compound; symmetry; case; method; remark; result
Pb3Ge3WO12; R3; +1% biaxial strain in the (0001) plane; PET-OMat-S (machine-learned potential); -; "energy relative to the unstrained structure 0.542 meV atom⁻¹; direction-averaged in-plane stress σ_ip (positive for tension) 0.431 GPa"
WMo; Ama2; +2.4% uniaxial strain along [010]; PW91; -; N(E) within ~0.2 eV of E_F 0.453 states/eV per atom
VMnO3; R32; -; DFT (PBE); doubtful: it includes the strain energy of another functional's geometry; formation energy -2.0 eV/atom
zinc metasilicate (ZnSiO3); R32; -; DFT-LDA; -; electron effective mass 0.32 m0
BaTl2; P63/mmc; +1.5% biaxial strain in the (0001) plane; DFT-LDA; -; mean atomic volume 33 Å^3/atom
Sc2TaNbO8; I-4; -1% biaxial strain in the (001) plane; DFT (PBEsol); -; electron effective mass 2.60 m0
MgCdZn2O4; Cm; +2% biaxial strain in the (001) plane; HSE06@PBE; -; theoretical band gap 2.3 eV
Sn3Ge; C2/c; -3.6% biaxial strain in the (001) plane; DFT (PBEsol); -; "maximum first-shell bond length around germanium 3.013 Å; lattice strain perpendicular to the (001) planes 3.965 %"